DFT results

| crystal | symmetry | system | method | calculated energy band gap [eV] |
|---|---|---|---|---|
| Hf2VTe6 | C2/m | sheet, 1 layer | HSE06+D3(BJ) | 0.0 |
| orthorhombic CsAu₂P | Cmcm | - | r2SCAN meta-GGA | 1.2 |
| rhombohedral Zr₃NbSe₈ | R3̄m | two-dimensional crystal, 2L | r2SCAN+D3(BJ) | 0.0 |
| monoclinic CaBiBS₄ | C2/m | - | HISS+SOC | 2.9 |
| NaLiTe | P4/nmm | (100) surface, 9.0 Å film | HSE06 hybrid DFT | 2.8 |
| tetragonal MgIn₂Po₄ | I4̄2m | (101)-oriented surface, film 17.1 angstroms in thickness | HISS | 1.1 |
| cubic CaMgAgGa | F4̄3m | (110)-oriented surface, film 12.2 angstroms in thickness | vdW-DF3-opt2 | 0.0 |
| monoclinic NbMoCr₃C₂ | Cm | - | OFR2 | 0.0 |
| monoclinic Cu₃Ag₄AuAl | Cm | - | DFT (PBEsol) | 0.0 |
| orthorhombic LaIrIn₂ | Cmcm | (010)-oriented surface, film 15.3 angstroms in thickness | HSE06 hybrid DFT | 0.0 |
| orthorhombic Li₂TlCl₃ | Immm | (010)-oriented surface, film 5.1 angstroms in thickness | HISS | 5.9 |
| hexagonal Be₂Hf | P6/mmm | (112̄0)-oriented surface, film 9.4 angstroms in thickness | DFT (PBEsol) | 0.0 |